Simulation summary

crystal & symmetry & case & theory & remark & result \\
\hline
GaO & Pnnm & (110) surface & r2SCAN & - & γ_surf 0.94 J/m^2 \\
Hg2CdZnS4 & I-4 & temperature: 300 & r2SCAN+rVV10 & - & lattice contribution to the c-axis thermal conductivity at 300 K from Boltzmann transport theory at the r2SCAN level 0.70 W m⁻¹ K⁻¹ \\
Ir4Zn3Al & Im-3m & - & r2SCAN & - & shear modulus 112 GPa; Young's modulus 290 GPa \\
KBaPbTaO6 & F-43m & - & G0W0 from r2SCAN & - & electron complexity factor (G0W0) 2.9; smallest principal electron effective mass (G₀W₀) 0.30 mₑ; largest principal electron effective mass (G₀W₀) 0.30 mₑ; assured G₀W₀ conduction-band complexity factor 2.9; assured G0W0 electron DOS effective mass 0.61 mₑ \\
Pd12O6BrCl11 & P21 & - & r2SCAN & - & atomic volume 20.1 Å3/atom \\
Nb3Bi & Pm-3n & - & r2SCAN+rVV10 & - & density 10.63 g/cm³; energy relative to competing phases -27 meV/atom; E_coh per atom 5.75 eV per atom; electronic density of states at the Fermi level N(EF) 0.31 per eV per atom \\
Sc6PdTe2 & Pnma & - & r2SCAN & the magnetic order is undecided & net magnetization 0.04 Bohr magnetons per atom \\
Na2WO4 & Fd-3m & - & HSE06 & - & calculated lowest direct bandgap 6.82 eV \\
CuBe18BSe20 & I-42m & - & HSE06 & - & E_f -0.86 eV per atom \\
CoIrAs6 & C2/m & temperature: 300, grain: 50 & Boltzmann equation in PET-MAD, on a structure that the potential relaxed and DFT didn't & - & direction-averaged κL for 50 nm grains at 300 K from the phonon BTE with an MLIP 5.09 W m⁻¹ K⁻¹ \\
Sc3Os4Sn & Im-3m & gap: HSE06, wavelength: 365, period: 100, width: 30, height: 150 & r2SCAN, with independent particles & - & index of refraction of the film at 365 nm 3.98; film k at 365 nm 2.35 \\
AgCuO2 & P21/c & temperature: 300 & Boltzmann equation in PET-MAD, on a structure that the potential relaxed and DFT didn't & without scattering by electrons & lattice thermal conductivity along the b axis at 300 K from the Boltzmann transport equation with a machine-learning potential 8.20 W m⁻¹ K⁻¹; c-axis lattice thermal conductivity at 300 K from the Boltzmann transport equation with a machine-learned potential 12.62 W m⁻¹ K⁻¹ \\